DFT results

Si₄TiZr in Amm2, ε_biax = +1.2% in the (001) plane by DFT-PBEsol -> lattice constant a 3.650 Å, lattice constant b 3.636 Å, lattice constant c 13.88 Å, density 4.532 g/cm³, mean distance to the nearest neighbour 2.551 Å, shortest distance from Si to its first shell of neighbours 2.418 Å
NiCuAl in P3m1 by DFT (LDA) -> density of states at the Fermi level 0.482 states/eV per atom, mean Fermi velocity 5.371 10⁵ m/s
PtS₄Sn in P3̄m1 by HSEsol -> computed smallest direct gap 2.070 eV
Li2La2Mn3O10 in I4/mmm by DFT-r2SCAN -> largest spin moment on one atom 2.840 μB
CaHgOS in P6₃mc, ε_biax = +1.6% in the (0001) plane by DFT (LDA) -> energy relative to the unstrained cell 3.438 meV/atom, mean in-plane stress, positive in tension 1.794 GPa
AgLiNb₂O₆ in R3 by PBEsol0 -> computed band gap 4.18 eV
NbReS2Se2 in P-6m2 by rev-vdW-DF2 -> density 7.219 g/cm³, mean distance to the nearest neighbour 2.502 Å, lattice constant a 3.326 Å, lattice constant c 12.03 Å, mean distance from the Nb site to its 6 nearest neighbours 2.477 Å
Co₃Ni₃Pt₂ in P4̄m2, +2% biaxial (001) strain at constant perpendicular cell length by DFT-PBEsol -> density of states within about 0.2 eV of the Fermi level 1.273 states/eV per atom, spin polarisation near the Fermi level -68.33 %, largest spin moment on one atom 1.834 μB, mean in-plane stress, positive in tension 9.332 GPa